{"compound": "amorphous In-Ga-Zn-O (In:Ga:Zn = 5:1:6)", "system": "O atom (of those within 4 Å) whose 1s level changes most at an O vacancy (charge +2)", "method": "LAK with a full core hole on r²SCAN geometries", "remark": "such values missed their lab check; a learned potential made the glass; some sites aren't minima in HSE06; some sites include a lasting rearrangement of the glass", "shift of the centroid of the O K-edge absorption (relative to the same atom without the defect, mean over 28 sites) [eV]": -0.12, "shift of the centroid of the O K-edge absorption (relative to the same atom without the defect, lowest of 28 sites) [eV]": -0.66, "shift of the centroid of the O K-edge absorption (relative to the same atom without the defect, highest of 28 sites) [eV]": 0.37, "scatter (1σ) of the shift of the centroid of the O K-edge absorption (over 28 sites) [eV]": 0.25, "shift of the centroid of the O K-edge absorption (relative to the same atom without the defect, mean over the 3 sites where it's bonded to 2 In and 1 Zn) [eV]": -0.18, "shift of the centroid of the O K-edge absorption (relative to the same atom without the defect, mean over the 3 sites where it's bonded to 4 In) [eV]": -0.06}